According to PBEsol, CeSn (Pm-3m) has a net moment of 0.6 μB per atom.
According to MS2, Mg<sub>2</sub>MnSe<sub>3</sub> (Imm2) (at a pressure of 4 GPa) has a net moment of 0.8 μB per atom.
According to HSE06, Cs<sub>2</sub>FeBrF<sub>6</sub> (I4/mmm) (uniaxial [110] strain of +2.4%) has a net moment of 0.5 μB per atom.
At the HSE06 level, Eu<sub>3</sub>Sn<sub>2</sub>Se<sub>2</sub>Te<sub>3</sub> (C2/m) (with the lattice vectors of Cd<sub>3</sub>Sn<sub>2</sub>Se<sub>2</sub>Te<sub>3</sub>) shows a net moment of 2.1 μB per atom.
At the rev-vdW-DF2 level, Hf<sub>3</sub>Co<sub>4</sub>Al (R-3m) (with the lattice vectors of Hf<sub>3</sub>Ru<sub>4</sub>Al) shows a net moment of 0.4 μB per atom.
At the SCAN level, V<sub>6</sub>ON<sub>5</sub> (I4/mmm) (with the lattice vectors of Nb<sub>6</sub>ON<sub>5</sub>) shows a net moment of 0.5 μB per atom.
According to HSE06, Sr<sub>2</sub>RuFeO<sub>6</sub> (C2/m) (+1% [100] uniaxial strain, lateral dimensions fixed) (remark: doubtful: two programs disagree under PBEsol) has a net moment of 0.8 μB per atom.
At the r2SCAN level, Ga2CrTeO8 (Cmmm) (+2.4% biaxial strain in the (001) plane) shows a net moment of 0.2 μB per atom.
According to SOGGA, TaCo (Pm-3m) (remark: not the ground state) has a net moment of 0.8 μB per atom.
At the LDA level, MnCoAl<sub>2</sub> (P4/mmm) shows a net moment of 0.4 μB per atom.
At the AM05 level, Sc<sub>2</sub>CrAu<sub>9</sub> (P4/mmm) shows a net moment of 0.4 μB per atom.
According to r2SCAN, Fe5Co2Pt2Ni (P4mm) has a net moment of 2.0 μB per atom.
At the r2SCAN level, TiMoTaO<sub>6</sub> (P-31c) shows a net moment of 0.3 μB per atom.
At the r2SCAN-L level, Pb<sub>4</sub>TiRuO<sub>8</sub> (Cmmm) shows a net moment of 0.1 μB per atom.
At the PBEsol level, Mn<sub>2</sub>Ga<sub>2</sub>Si (P-3m1) (under biaxial strain of -2% in the (0001) plane) shows a net moment of 0.7 μB per atom.
According to r2SCAN, Mn3WO6 (R-3) (-0.5% uniaxial strain along [11-20]) (remark: not the ground state) has a net moment of 1.5 μB per atom.
According to WC, MnCo (Pm-3m) (+4.5% [001] uniaxial strain, lateral dimensions fixed) has a net moment of 2.0 μB per atom.
At the SCAN level, KCdCrBr<sub>6</sub> (P312) (under biaxial strain of -0.5% in the (0001) plane) shows a net moment of 0.3 μB per atom.
According to r2SCAN+D3(BJ), AuFeFBr3 (P1) has a net moment of 0.0 μB per atom.
At the HSE06+D3(BJ) level, VZrPt<sub>2</sub>S<sub>8</sub> (P3m1) (at a pressure of 1.5 GPa) shows a net moment of 0.1 μB per atom.
At the HSE06 level, Pb<sub>4</sub>MnSe<sub>2</sub>Te<sub>3</sub> (I4mm) (under biaxial strain of +1.2% in the (001) plane) (remark: not the ground state) shows a net moment of 0.5 μB per atom.
According to r2SCAN+rVV10, Hf<sub>3</sub>FeIr<sub>2</sub> (P4/mmm) (remark: doubtful) has a net moment of 0.3 μB per atom.
According to HSE06, TiTaO<sub>4</sub> (Pnc2) has a net moment of 0.2 μB per atom.
At the HSE06 level, Fe<sub>2</sub>Co<sub>2</sub>Si (R-3m) shows a net moment of 1.7 μB per atom.
According to LDA, VTe<sub>2</sub> (vanadium(IV) telluride) (P6<sub>3</sub>mc) (at a pressure of 0.5 GPa) (remark: doubtful) has a net moment of 0.0 μB per atom.
At the TASK level, KFeSe<sub>2</sub> (C2/c) (under biaxial strain of -0.75% in the (001) plane) shows a net moment of 0.0 μB per atom.
According to HSE06, wolframite-type nickel tungsten oxide (uniaxial [010] strain of +3%) has a net moment of 0.3 μB per atom.
At the mBEEF level, Rb<sub>2</sub>PuO<sub>2</sub>Cl<sub>4</sub> (C2/m) (under biaxial strain of +1.6% in the (001) plane) shows a net moment of 0.2 μB per atom.
According to PBEsol, BaCr<sub>2</sub>O<sub>4</sub> (Imma) (remark: not the ground state) has a net moment of 0.0 μB per atom.
At the r2SCAN+D3(BJ) level, ZrVI<sub>6</sub> (P-31m) shows a net moment of 0.4 μB per atom.
According to LDA, CuNiCl<sub>3</sub>I (P1) (remark: not the ground state) has a net moment of 0.5 μB per atom.
At the PBEsol level, AlCrRh<sub>4</sub>Ga<sub>2</sub> (P4/mmm) (at a pressure of 3 GPa) shows a net moment of 0.0 μB per atom.